Simulation summary

TiN(111), with a full layer of O in the places of the next N, and H on one O in three, carrying the product of O-H* + Ru(acac)2(CO)2 → O-Ru(acac)(CO)2* + Hacac, reaction Ru(acac)(CO)2* + H2 → RuH(CO)2* + Hacac, in-plane cell area 1.62 nm² by optB88-vdW//r2SCAN+rVV10 (remark: not checked against measurements; the precursor's own reaction is doubtful) → surface reaction barrier starting from the adsorbed state 1.15 eV, TS energy relative to separated reactants 1.09 eV, reaction energy before product desorption, relative to the separated reactants 0.61 eV, ΔE_r for non-interacting reactants going to non-interacting products 0.89 eV, product desorption energy 0.27 eV
bare Co(0001) surface, reaction Hf(MeCp)2Me2 → Hf(MeCp)Me2* + MeCp* (Hf(MeCp)2Me2 = dimethylbis(methylcyclopentadienyl)hafnium), in-plane cell area 1.47 nm² by optB88-vdW//r2SCAN+rVV10 (remark: r2SCAN+rVV10 missed its lab check on barriers; from a constrained structure, not a true saddle) → surface reaction barrier starting from the adsorbed state 1.05 eV, TS energy relative to separated reactants 0.02 eV
low-cristobalite SiO₂(101) carrying 4.9 single (non-geminal) silanols per nm², reaction O-H* + HfCp(NMe2)3 → O-Hf(C5H5)(NMe2)2* + HNMe2 (HfCp(NMe2)3 = (cyclopentadienyl)tris(dimethylamido)hafnium), in-plane cell area 1.63 nm² by rev-vdW-DF2//r2SCAN+rVV10 (remark: r2SCAN+rVV10 missed its lab check on barriers; a lower path may exist) → surface reaction barrier starting from the adsorbed state 0.08 eV, TS energy relative to separated reactants -0.93 eV
hydroxylated monoclinic HfO2(-111), with 2.3 terminal OH and 2.3 bridging OH per nm², reaction Ru(tmm)(CO)3 → RuC7H6O3* (in which the surface's O-H bond parts; Ru(tmm)(CO)3 = tricarbonyl(trimethylenemethane)ruthenium), 1.31 nm² cell by HSE06-D3(BJ)//r2SCAN+rVV10 (remark: r2SCAN+rVV10 missed its lab check on barriers) → surface reaction barrier starting from the adsorbed state 0.76 eV, TS energy relative to separated reactants -0.17 eV
Si(100)-(2×1) with one Si–NH₂ and one Si–H per dimer and all Si–NH₂ sites along the same edge of the row, reaction Si-H* + HfCp(NMe2)3 → Si-Hf(C5H5)(NMe2)2* + HNMe2 (HfCp(NMe2)3 = (cyclopentadienyl)tris(dimethylamido)hafnium), in-plane cell area 1.18 nm² by ωB97M-V//r2SCAN+rVV10 (remark: r2SCAN+rVV10 missed its lab check on barriers; a lower path may exist) → surface reaction barrier starting from the adsorbed state 1.06 eV, TS energy relative to separated reactants 0.19 eV
amorphous MoO3 with 4.1 OH per nm² (a model of molybdenum's native oxide), reaction Ru(EtCp)2 → C14H17Ru* + H* (by C-H scission; Ru(EtCp)2 = bis(ethylcyclopentadienyl)ruthenium) at a full inhibitor layer of ethanol (bound by EtOH + OH* → C2H5O* + H2O; 3.4 per nm²), less one molecule per cell,, 1.46 nm² cell by r2SCAN+rVV10 (remark: not checked against measurements; from a constrained structure, not a true saddle; its electronic state is in doubt; one patch of a glass that a learned potential made; the adsorbed precursor is ionized, so this holds only at about one per cell) → surface reaction barrier starting from the adsorbed state 1.35 eV
non-crystalline Al₂O₃ with 7.2 OH nm⁻², on which O-H* + MoOF₄ → O-MoOF₃* + HF has taken place, reaction MoOF3* + H2 → MoHF3(OH)*, in-plane cell area 1.11 nm² by optB88-vdW//r2SCAN+rVV10 (remark: not checked against measurements; a lower path may exist; one patch of a glass that a learned potential made; the slab has a lower form) → surface reaction barrier starting from the adsorbed state 2.18 eV, TS energy relative to separated reactants 2.08 eV
bare W(110) surface, reaction C2H5S* → C2H4 + SH* at a full inhibitor layer of diethyl disulfide (bound by Et2S2 → 2 C2H5S*; 2.7 per nm²), in-plane cell area 1.48 nm² by optB88-vdW//r2SCAN+rVV10 (remark: r2SCAN+rVV10 missed its lab check on layers' densities and losses) → activation energy E_a 1.57 eV, largest barrier from any local minimum along the path 2.09 eV
amorphous Si3N4 with 4.3 NH2 and 4.3 NH per nm², reaction CCTBA → Co2(CO)5(C6H10)* + CO (CCTBA = dicobalt hexacarbonyl tert-butylacetylene), 1.16 nm² cell by optB88-vdW//r2SCAN+rVV10 (remark: r2SCAN+rVV10 missed its lab check on barriers; a lower, reacted state exists; its edge-sharing tetrahedra may be unusually reactive; one patch of a glass that a learned potential made; the adsorbed and transition states count from slightly different forms of the surface; the reference surface relaxed to a lower form; the slab has a lower form) → surface reaction barrier starting from the adsorbed state 1.27 eV
bare Ru(10-10), reaction MoOCl4 → MoOCl3* + Cl*, 0.92 nm² cell by optB88-vdW//r2SCAN+rVV10 (remark: r2SCAN+rVV10 missed its lab check on barriers; a bond of the adsorbed molecule is much longer than in the gas; its electronic state is in doubt; other bonds change too; r2SCAN+rVV10's magnetism here may be an artefact) → surface reaction barrier starting from the adsorbed state 0.14 eV
Si₀.₅Ge₀.₅(100)-2×1 surface with one hydrogen atom bonded to each end of every dimer, reaction Si-H* + GeCl4 → Si-GeCl3* + HCl, in-plane cell area 1.22 nm² by rev-vdW-DF2//r2SCAN+rVV10 (remark: r2SCAN+rVV10 missed its lab check on barriers; one random arrangement of the alloy; other bonds change too) → surface reaction barrier starting from the adsorbed state 1.42 eV, TS energy relative to separated reactants 1.10 eV
Cl(0.5 ML, fourfold hollow)/Cu(100) in a c(2×2) structure, reaction MoO2Cl2 → MoO2Cl2 (which only trades Cl with the surface, and is left with no bond to it), in-plane cell area 1.01 nm² by rev-vdW-DF2//r2SCAN+rVV10 (remark: r2SCAN+rVV10 missed its lab check on barriers; a higher saddle may lie on the way; the saddle may be that of another motion) → surface reaction barrier starting from the adsorbed state 0.68 eV, TS energy relative to separated reactants 0.34 eV
bare Rh(111) surface, reaction [C4H9S]* + MoCl5 → Cl* + [C4H9S]MoCl4 at a full inhibitor layer of butanethiol (bound by BuSH → C4H9S* + ½ H2; 7.0 per nm²), in-plane cell area 0.99 nm² by optB88-vdW//r2SCAN+rVV10 (remark: not checked against measurements; a surface atom is drawn up, over an unknown barrier; an inhibitor lifts off the surface, over an unknown barrier; from a constrained structure, not a true saddle; its electronic state is in doubt; r2SCAN+rVV10's magnetism here may be an artefact; the adsorbed precursor is ionized, so this holds only at about one per cell) → surface reaction barrier starting from the adsorbed state 3.68 eV
hydroxylated m-ZrO₂(-111) surface (4.5 bridging OH/nm²), reaction O-H* + Ru(acac)3 → O-Ru(acac)2* + Hacac (Ru(acac)3 = tris(acetylacetonato)ruthenium), in-plane cell area 1.33 nm² by rev-vdW-DF2//r2SCAN+rVV10 (remark: r2SCAN+rVV10 missed its lab check on barriers; a lower, reacted state exists; crowded by its periodic images) → surface reaction barrier starting from the adsorbed state 0.99 eV
bare Pt(111) surface, reaction HfCp(NMe2)3 → C11H22HfN3* + H* (by C-H scission; HfCp(NMe2)3 = (cyclopentadienyl)tris(dimethylamido)hafnium), in-plane cell area 1.07 nm² by RPBE//r2SCAN+rVV10 (remark: r2SCAN+rVV10 missed its lab check on barriers; its electronic state is in doubt) → surface reaction barrier starting from the adsorbed state 1.03 eV, TS energy relative to separated reactants 1.93 eV
disordered RuO2 layer on Ru(0001), with 3.8 OH per nm² (a model of ruthenium's native oxide), carrying the product of O-H* + MoO2Br2 → O-MoO2Br* + HBr, reaction MoO2Br* + H2 → MoHOBr(OH)*, in-plane cell area 1.57 nm² by r2SCAN+rVV10 (remark: not checked against measurements; one patch of a glass that a learned potential made) → surface reaction barrier starting from the adsorbed state 1.24 eV, TS energy relative to separated reactants 1.14 eV, reaction energy before product desorption, relative to the separated reactants 0.22 eV